With DFT-r2SCAN, we obtain for ScCuAgGa in F4̄3m a Sc 3d orbital occupancy per atom of 2.0, a centre of gravity of the occupied Sc 3d states with respect to the Fermi energy of -2.19 eV, a Cu 3d orbital occupancy per atom of 9.7, a centre of gravity of the occupied Cu 3d states with respect to the Fermi energy of -3.21 eV, an Ag 4d orbital occupancy per atom of 9.7 and a centre of gravity of the occupied Ag 4d states with respect to the Fermi energy of -5.72 eV.
With r²SCAN+rVV10, we obtain for C₇H₃O₂N₂Cl in P1̄ a C 2p orbital occupancy per atom of 2.6, an occupied C 2p band center relative to the valence band maximum of -4.56 eV, a H 1s orbital occupancy per atom of 0.7, an occupied H 1s band center relative to the valence band maximum of -5.38 eV, an O 2p orbital occupancy per atom of 4.3 and an occupied O 2p band center relative to the valence band maximum of -3.37 eV.
With r²SCAN+rVV10, we obtain for Cs₉InO₄ in I4/mcm an O 2p orbital occupancy per atom of 5.2 and a centre of gravity of the occupied O 2p states with respect to the Fermi energy of -2.93 eV.
Calculations on Cs₃SrPu₂Br₉ in P3̄m1 with r²SCAN+U yield a Cs 5p orbital occupancy per atom of 6.0, an occupied Cs 5p band center relative to the valence band maximum of -11.14 eV, a Pu 6d orbital occupancy per atom of 1.1, an occupied Pu 6d band center relative to the valence band maximum of -5.55 eV, a Pu 5f orbital occupancy per atom of 6.0 and an occupied Pu 5f band center relative to the valence band maximum of -0.44 eV.
Calculations on BiCoTeO₆ in P3̄1c with r²SCAN+U yield a Te 5s orbital occupancy per atom of 0.7, an occupied Te 5s band center relative to the valence band maximum of -9.86 eV, a Te 5p orbital occupancy per atom of 1.2, an occupied Te 5p band center relative to the valence band maximum of -5.87 eV, an O 2p orbital occupancy per atom of 5.0 and an occupied O 2p band center relative to the valence band maximum of -3.22 eV.
With DFT-r2SCAN, we obtain for SrLa2Si2 in P4/mbm a La 5d orbital occupancy per atom of 2.2, a centre of gravity of the occupied La 5d states with respect to the Fermi energy of -1.49 eV, a La 4f orbital occupancy per atom of 0.1, a centre of gravity of the occupied La 4f states with respect to the Fermi energy of -1.17 eV, a Si 3p orbital occupancy per atom of 3.2 and a centre of gravity of the occupied Si 3p states with respect to the Fermi energy of -1.92 eV.
With DFT-r2SCAN, we obtain for Sr₂Mg₂In₃ in Cmcm an In 5s orbital occupancy per atom of 1.4, a centre of gravity of the occupied In 5s states with respect to the Fermi energy of -5.41 eV, an In 5p orbital occupancy per atom of 3.1 and a centre of gravity of the occupied In 5p states with respect to the Fermi energy of -1.52 eV.
Calculations on Ca₂Ni₄Sb₃As in P4̄m2 with DFT-r2SCAN yield a Ni 3d orbital occupancy per atom of 9.0, a centre of gravity of the occupied Ni 3d states with respect to the Fermi energy of -1.89 eV, a Sb 5s orbital occupancy per atom of 1.7, a centre of gravity of the occupied Sb 5s states with respect to the Fermi energy of -10.03 eV, a Sb 5p orbital occupancy per atom of 4.0 and a centre of gravity of the occupied Sb 5p states with respect to the Fermi energy of -3.63 eV.
Calculations on TaAlB in Cmcm with DFT-r2SCAN yield a Ta 5d orbital occupancy per atom of 4.1, a centre of gravity of the occupied Ta 5d states with respect to the Fermi energy of -3.11 eV, an Al 3p orbital occupancy per atom of 2.1, a centre of gravity of the occupied Al 3p states with respect to the Fermi energy of -4.01 eV, a B 2p orbital occupancy per atom of 2.5 and a centre of gravity of the occupied B 2p states with respect to the Fermi energy of -5.16 eV.
With r²SCAN+rVV10, we obtain for ordered Sn₀.₂₅Ge₀.₇₅I₂ in R3̄m a Sn 5s orbital occupancy per atom of 2.0, an occupied Sn 5s band center relative to the valence band maximum of -5.27 eV, a Sn 5p orbital occupancy per atom of 1.7, a Ge 4s orbital occupancy per atom of 2.0, an occupied Ge 4s band center relative to the valence band maximum of -6.77 eV and a Ge 4p orbital occupancy per atom of 1.9.
With DFT-r2SCAN, we obtain for K₂PbSc₂O₆ in C2/m a K 3p orbital occupancy per atom of 6.0, an occupied K 3p band center relative to the valence band maximum of -11.78 eV, a Pb 6s orbital occupancy per atom of 0.9, an occupied Pb 6s band center relative to the valence band maximum of -6.37 eV, a Pb 6p orbital occupancy per atom of 0.9 and an occupied Pb 6p band center relative to the valence band maximum of -2.83 eV.
Calculations on Pb2NiTeO6 in Fm-3m with r²SCAN+U yield a Te 5s orbital occupancy per atom of 0.7, an occupied Te 5s band center relative to the valence band maximum of -9.49 eV, a Te 5p orbital occupancy per atom of 1.2, an occupied Te 5p band center relative to the valence band maximum of -5.60 eV, an O 2p orbital occupancy per atom of 5.1 and an occupied O 2p band center relative to the valence band maximum of -2.26 eV.
With DFT-r2SCAN, we obtain for La2RhIr4Ge3 in P-4m2 a La 5d orbital occupancy per atom of 2.1, a centre of gravity of the occupied La 5d states with respect to the Fermi energy of -2.92 eV, a La 4f orbital occupancy per atom of 0.2, a centre of gravity of the occupied La 4f states with respect to the Fermi energy of -2.14 eV, a Rh 4d orbital occupancy per atom of 8.2 and a centre of gravity of the occupied Rh 4d states with respect to the Fermi energy of -2.92 eV.
Calculations on KTa(PO₄)₂ in P3̄ with DFT-r2SCAN yield a K 3p orbital occupancy per atom of 6.0, an occupied K 3p band center relative to the valence band maximum of -10.71 eV, a Ta 5d orbital occupancy per atom of 2.3, an occupied Ta 5d band center relative to the valence band maximum of -4.85 eV, a P 3p orbital occupancy per atom of 1.1 and an occupied P 3p band center relative to the valence band maximum of -4.96 eV.
Calculations on plutonium sesquicarbide in I4̄3d with DFT-r2SCAN yield a Pu 6d orbital occupancy per atom of 2.1, a centre of gravity of the occupied Pu 6d states with respect to the Fermi energy of -3.61 eV, a Pu 5f orbital occupancy per atom of 5.2, a centre of gravity of the occupied Pu 5f states with respect to the Fermi energy of -1.08 eV, a C 2p orbital occupancy per atom of 2.9 and a centre of gravity of the occupied C 2p states with respect to the Fermi energy of -4.31 eV.
Calculations on BaGe₂F₆ in C2/c with DFT-r2SCAN yield a F 2p orbital occupancy per atom of 5.7 and an occupied F 2p band center relative to the valence band maximum of -3.91 eV.
With DFT-r2SCAN, we obtain for MgNb₄Pt₅ in P4/mmm a Nb 4d orbital occupancy per atom of 4.2, a centre of gravity of the occupied Nb 4d states with respect to the Fermi energy of -2.62 eV, a Pt 5d orbital occupancy per atom of 8.9 and a centre of gravity of the occupied Pt 5d states with respect to the Fermi energy of -4.10 eV.
With r²SCAN+rVV10, we obtain for Rb₂Pb₂Se₂S in C2/m a Rb 4p orbital occupancy per atom of 6.0, an occupied Rb 4p band center relative to the valence band maximum of -11.10 eV, a Pb 6s orbital occupancy per atom of 1.9, an occupied Pb 6s band center relative to the valence band maximum of -7.42 eV, a Pb 6p orbital occupancy per atom of 1.7 and a Se 4p orbital occupancy per atom of 4.8.
With r²SCAN+rVV10, we obtain for K₂ZnGeBr₆ in R3 a K 3p orbital occupancy per atom of 6.0, an occupied K 3p band center relative to the valence band maximum of -12.74 eV, a Zn 3d orbital occupancy per atom of 10, an occupied Zn 3d band center relative to the valence band maximum of -6.48 eV, a Ge 4s orbital occupancy per atom of 1.9 and an occupied Ge 4s band center relative to the valence band maximum of -5.75 eV.
Calculations on Ti₄CoZn in P4/mmm with DFT-r2SCAN yield a Ti 3d orbital occupancy per atom of 3.0, a centre of gravity of the occupied Ti 3d states with respect to the Fermi energy of -1.43 eV, a Co 3d orbital occupancy per atom of 7.8, a centre of gravity of the occupied Co 3d states with respect to the Fermi energy of -2.42 eV, a Zn 3d orbital occupancy per atom of 9.9 and a centre of gravity of the occupied Zn 3d states with respect to the Fermi energy of -7.30 eV.
Calculations on La6PdCu in I4/mmm with DFT-r2SCAN yield a Cu 3d orbital occupancy per atom of 9.7 and a centre of gravity of the occupied Cu 3d states with respect to the Fermi energy of -2.97 eV.
Calculations on K₄Pu₃HfTe₈ in R3̄m with r²SCAN+rVV10 yield a Te 5s orbital occupancy per atom of 1.7, a centre of gravity of the occupied Te 5s states with respect to the Fermi energy of -11.42 eV, a Te 5p orbital occupancy per atom of 4.7 and a centre of gravity of the occupied Te 5p states with respect to the Fermi energy of -3.00 eV.
With DFT-r2SCAN, we obtain for K₃SrAc₂O₆ in C2/m a K 3p orbital occupancy per atom of 5.9, a centre of gravity of the occupied K 3p states with respect to the Fermi energy of -12.58 eV, an Ac 6d orbital occupancy per atom of 1.2, a centre of gravity of the occupied Ac 6d states with respect to the Fermi energy of -1.56 eV, an Ac 5f orbital occupancy per atom of 0.5 and a centre of gravity of the occupied Ac 5f states with respect to the Fermi energy of -1.02 eV.
With DFT-r2SCAN, we obtain for Ti₂NbAuC in P4/mmm a C 2p orbital occupancy per atom of 3.4 and a centre of gravity of the occupied C 2p states with respect to the Fermi energy of -3.88 eV.